When Na4Al3Ge3O12(NO2) in Cc is calculated with DFT-r2SCAN, the mass per unit volume is 2.78 g/cm³, the formation energy ΔEcp relative to the most competing phases is 17 meV/atom and the atomization energy per atom is 5.05 eV/atom.
We ran DFT-r2SCAN on trigonal CaY3Si8CN13 in P3 and found that its mass per unit volume is 3.98 g/cm³, its formation energy ΔEcp relative to the most competing phases is 33 meV/atom and its atomization energy per atom is 6.09 eV/atom.
We ran DFT-r2SCAN on tetragonal Rh2GaBi in P4/nmm and found that its mass per unit volume is 10.12 g/cm³, its formation energy ΔEcp relative to the most competing phases is 63 meV/atom, its atomization energy per atom is 4.40 eV/atom and its N(EF) is 0.28 per eV per atom.
When ZrIn3 in I4/mmm is calculated with DFT-r2SCAN, the mass per unit volume is 8.08 g/cm³, the formation energy ΔEcp relative to the most competing phases is -7 meV/atom, the atomization energy per atom is 3.56 eV/atom and the N(EF) is 0.32 per eV per atom.